* BaTiTeO6 in P-31c: r²SCAN + spin-orbit coupling r2SCAN gap with the coupling 3.05 eV
* Ba3PbHf2O9 in P-3m1: r²SCAN + spin-orbit coupling r2SCAN gap with the coupling 3.47 eV
* Ba2ZnHfTe5 in Cmc2_1: r²SCAN + spin-orbit coupling r2SCAN gap with the coupling 0.25 eV
* IF3 in Pnma: r²SCAN + spin-orbit coupling r2SCAN gap with the coupling 2.54 eV